formula & space group & theory & remark & magnetic moment [μB per atom] \\
\hline
SrI$_{2}$Br$_{4}$ & I4/mcm, no. 140 & r2SCAN+rVV10 & - & 0.00 \\
NbNi$_{2}$As$_{3}$ & Pmc2$_{1}$, no. 26 & r2SCAN+rVV10 & - & 0.00 \\
AlSnAsO4 & Pbam & r2SCAN+rVV10 & - & 0.00 \\
YZrAsS5 & P21/c & r2SCAN+rVV10 & - & 0.00 \\
Nb$_{3}$Mn$_{2}$FeSi$_{3}$ & Amm2, no. 38 & r2SCAN+rVV10 & the magnetic order is undecided & 0.28 \\
TiTeF8 & P21/m & r2SCAN+rVV10 & - & 0.00 \\
In$_{3}$AsS$_{6}$ & P4$_{1}$2$_{1}$2, no. 92 & r2SCAN+rVV10 & - & 0.00 \\
TiNb$_{2}$O$_{6}$ & P4$_{2}$/mnm, no. 136 & r2SCAN+U & - & 0.00 \\
ThVC$_{2}$ & P6$_{3}$/mmc, no. 194 & r2SCAN & - & 0.00 \\
Pb2ZrO5 & P21/c & r2SCAN+rVV10 & - & 0.00 \\
Ga2HfO3 & P21/c & r2SCAN & - & 0.00 \\
Gd$_{2}$Si$_{2}$O$_{7}$ & P2$_{1}$/c, no. 14 & r2SCAN & the magnetic order is undecided & 0.00 \\
CoSnWO$_{6}$ & P-31c, no. 163 & r2SCAN+U+rVV10 & the magnetic order is undecided & 0.33 \\
Ta$_{5}$Mo$_{2}$C$_{5}$ & I4/mmm, no. 139 & r2SCAN & - & 0.00 \\
Zr$_{2}$GeO$_{2}$ & Cmcm, no. 63 & r2SCAN & - & 0.00 \\
ZnGeN$_{2}$ & Pmc2$_{1}$, no. 26 & r2SCAN & - & 0.00 \\
InVI$_{3}$ & R3c, no. 161 & r2SCAN+U+rVV10 & - & 0.00 \\
Mg$_{2}$SiO$_{4}$ & Cmc2$_{1}$, no. 36 & r2SCAN & - & 0.00 \\
In$_{2}$WN$_{2}$ & Pmm2, no. 25 & r2SCAN+rVV10 & - & 0.00 \\
Na$_{3}$Ba$_{3}$GaAs$_{4}$ & P6$_{3}$mc, no. 186 & r2SCAN & - & 0.00 \\
CuO & I4$_{1}$/acd, no. 142 & r2SCAN+U & - & 0.00 \\
BaLa$_{3}$O$_{3}$ & Pm-3m, no. 221 & r2SCAN & the magnetic order is undecided & 0.15 \\
Co9Ge & R32 & r2SCAN & - & 1.56 \\
SbO$_{2}$ & P-6m2, no. 187 & r2SCAN & - & 0.00 \\
LaYNi2Te5 & Cmcm & r2SCAN+rVV10 & - & 0.00 \\
CuZrO$_{3}$ & P-1, no. 2 & r2SCAN & - & 0.00 \\
RbCuHfS$_{3}$ & Cmcm, no. 63 & r2SCAN & - & 0.00 \\
GeTe$_{2}$ & I-42d, no. 122 & r2SCAN+rVV10 & - & 0.00 \\
CdPo & Pnnm, no. 58 & r2SCAN & - & 0.00 \\
Fe$_{3}$VO$_{7}$ & R3, no. 146 & r2SCAN+U & - & 0.00 \\
K$_{2}$VO(SeO$_{4}$)$_{2}$ & P2$_{1}$2$_{1}$2$_{1}$, no. 19 & r2SCAN+U+rVV10 & the magnetic order is undecided & 0.07 \\
FeRhO$_{2}$(SO$_{4}$) & C2, no. 5 & r2SCAN+U+rVV10 & - & 0.00 \\